Computed values

| formula | system | theory | remark | total spin-up minus spin-down population of the Al atoms [electrons] | total spin-up minus spin-down population of the O atoms [electrons] |
|---|---|---|---|---|---|
| theta-aluminum(III) oxide | Al-site vacancy, +1 charge state, total spin 1, Al site with 4 bonds to O averaging 1.77 Å, approximate point group C1 | PBEsol on HSE06 geometries | the state is in doubt | -0.01 | 2.01 |